ZnSnO<sub>3</sub> in non-crystalline form, one H2 molecule, at one supercell's bottleneck, with a closest H–O contact of 1.68 Å and its centre 1.66 Å from the nearest atom of the empty host by r2SCAN on r2SCAN+rVV10 geometries (remark: not checked against measurements; a learned potential made the glass; for the intact gas, which may also react with the glass; the gas reacts beyond the saddle; the energy may include a settling of the glass; a lower path may be missing; a lower site may be missing) → diffusion energy barrier ΔE<sub>diff</sub> (top of the easiest pathway through the glass, with the lowest-energy site as zero) 1.45 eV
TiSi<sub>2</sub>O<sub>6</sub> in non-crystalline form, one He atom, at one cell's bottleneck, in a ring of 2 Ti, 4 Si and 6 O atoms, centred 2 Å from the nearest atom of the undisturbed glass, closest contact He to O 2.32 Å by PBE0-D3(BJ) on r2SCAN+rVV10 geometries (remark: not checked against measurements; a learned potential made the glass; counted from a lower form of the glass) → diffusion energy barrier ΔE<sub>diff</sub> (top of the easiest pathway through the glass, with the lowest-energy site as zero) 0.31 eV